Compound & Symmetry & Theory & Remark & Mixing enthalpy with respect to C2/m Sc$_3$Au$_2$Zn$_4$ and C2/m Sc$_3$Au$_2$Al$_4$ [meV/atom] \\
\hline
Sc3Au2AlZn3 & Cm & BLYP & doubtful: it includes the strain energy of another functional's geometry & -16.86 \\
Sc$_3$Au$_2$Al$_2$Zn$_2$ & Cm, No. 8 & DFT (PBEsol) & doubtful: the cell and its end members may not have kept one structure & -7.028 \\